Within HLE17, CsLiSe2Zn (space group I-4m2, #119) (on the lattice of CsLiZnS2) is found to have a calculated band gap of 3.13 eV.
Within PBEsol, ScYO3 (space group R-3) is found to have a formation energy of -3.59 eV/atom.
Within PBEsol, AlTa7 (space group Cmmm, #65) (on the lattice of V7Al) is found to have a mean distance to the nearest neighbour of 2.550 Å and a mean distance from the Ta site to its first shell of neighbours of 2.687 Å.
Within PBEsol, BrCs2INa2Se (space group I4mm, #107) is found to have a volume of 44.4 Å³/atom.
Within PBEsol, Al7P6Sb (space group R3m, #160) is found to have a density of states within about 0.4 eV of the Fermi level of 0.060 states/eV per atom.
MoNb3Ta4 (space group P4/mmm, #123) was studied in r2SCAN, where its volume equals 17.7 Å³/atom.
Within HISS, Cd5S4Te2Zn (space group P3m1, #156) is found to have a calculated band gap of 1.01 eV.
CoIrNi2Si2 (space group P4mm, #99) was studied in PBEsol, where its lowest optical phonon at the zone centre (negative if imaginary) equals 101.9 cm⁻¹.
HfMoCN (space group Pmn21) was studied in PET-MAD-S 1.6 (machine-learned potential), where its volume equals 11.5 Å³/atom.
LaYGaAl (space group Amm2) was studied in SCAN, where its formation energy equals -0.59 eV/atom.
Cu2MnO4Zr (space group Amm2, #38) was studied in HSE06, where its formation energy equals -1.78 eV/atom.
Within PET-OMat-S (machine-learned potential), C4CuGaN4 (space group P-43m, #215) (+1.5% uniaxial strain along [111], other dimensions held) is found to have an energy relative to the unstrained cell of 0.912 meV/atom and a uniaxial stress, positive in tension of 1.000 GPa.